compound & system & theory & remark & tilt of the tails from the surface normal [degrees] \\
\hline
bare rutile SnO2(110) & ordered monolayer of C6H6O (R-OH → RO* + H*, R = phenyl, H* on a surface anion), 2.33 molecules per nm², 1 per cell & rev-vdW-DF2 & this kind of calculation missed its lab check; sensitive to the slab's thickness; such tilts were far too large & 62 \\
bare GaN(10-10) & ordered monolayer of the sulfonic acid C10H5F17O3S (R-SO3H → RSO3* + H*, R = 1H,1H,2H,2H-perfluorodecyl, H* on a surface anion), 3.04 molecules per nm², 1 per cell & rev-vdW-DF2 & this kind of calculation missed its lab check; such tilts were far too large & 39 \\
bare WC(0001), ending in W & ordered monolayer of the phosphonic acid C18H39O3P (R-PO(OH)2 → RPO3H* + ½ H2, R = octadecyl), 1-molecule cell, 3.42 molecules/nm² & rev-vdW-DF2 & this kind of calculation missed its lab check; such tilts were far too large & 52 \\
clean Cu(110) & ordered monolayer of the phosphonic acid C12H27O3P (R-PO(OH)2 → RPO3H* + ½ H2, R = dodecyl), 1-molecule cell, 3.72 molecules/nm² & rev-vdW-DF2 & this kind of calculation missed its lab check; such tilts were far too large & 50 \\
bare Ga2O3(010) in its β phase & ordered monolayer of the alcohol C18H38O (R-OH → RO* + H*, R = octadecyl, H* on a surface anion), 1-molecule cell, 1.46 molecules/nm² & rev-vdW-DF2 & this kind of calculation missed its lab check; such tilts were far too large; includes a rearrangement of the surface & 75 \\
bare tetragonal SrTiO3(001), SrO-ended & ordered monolayer of the thiol C4H10S (R-SH → RS* + H*, R = butyl, H* on a surface anion), 1-molecule cell, 3.3 molecules/nm² & rev-vdW-DF2 & this kind of calculation missed its lab check; such tilts were far too large & 74 \\
clean Ta(110) & ordered monolayer of the phosphonic acid C4H11O3P (R-PO(OH)2 → RPO3* + H2, R = butyl), 1-molecule cell, 4.35 molecules/nm² & rev-vdW-DF2 & this kind of calculation missed its lab check; such tilts were far too large & 42 \\
clean Rh(111) & ordered monolayer of the phosphonic acid C10H6F17O3P (R-PO(OH)2 → RPO3* + H2, R = 1H,1H,2H,2H-perfluorodecyl), 1-molecule cell, 2.68 molecules/nm² & rev-vdW-DF2 & this kind of calculation missed its lab check; such tilts were far too large & 47 \\